Calculated properties

reduced-density amorphous SiO₂, one CH4 molecule, transition state with closest guest–host pair H···O at 2.24 Å, in one cell's bottleneck, bounded by a ring of 9 Si plus 9 O and centred 2.62 Å from the nearest atom of the glass without the guest by r2SCAN+rVV10 (remark: the glass is a bond-switching model) → harmonic wavenumber of the guest with the glass held still (7th highest mode) 1330 cm-1, harmonic wavenumber of the guest with the glass held still (8th highest mode) 1310 cm-1, harmonic wavenumber of the guest with the glass held still (9th highest mode) 1310 cm-1, harmonic wavenumber of the guest with the glass held still (10th highest mode) 340 cm-1, harmonic wavenumber of the guest with the glass held still (11th highest mode) 240 cm-1, harmonic wavenumber of the guest with the glass held still (12th highest mode) 170 cm-1
Si₂₇C₁₈O₄₅H₅₄ model of organosilicate glass (SiCOH) with a methyl-to-silicon ratio of 2:3, one CO2 molecule, saddle point at a single cell's diffusion bottleneck, whose center is 1.68 Å from the closest atom of the guest-free glass, closest contact d(O–H) = 2.33 Å by r2SCAN+rVV10 (remark: the glass is a bond-switching model) → harmonic wavenumber of the guest with the glass held still (7th highest mode) 100 cm-1, harmonic wavenumber of the guest with the glass held still (8th highest mode) 70 cm-1